Compound; Space group; Theory; Result
BiMnSe2I; C2/m; r²SCAN+rVV10; "average on-site IFC (Bi) 97 N/m; average on-site IFC (Mn) 57 N/m; average on-site IFC (Se) 94 N/m; average on-site IFC (I) 55 N/m"
monoclinic SiP2O7; -; r²SCAN; "average on-site IFC (Si) 484 N/m; average on-site IFC (P) 1080 N/m; average on-site IFC (O) 433 N/m"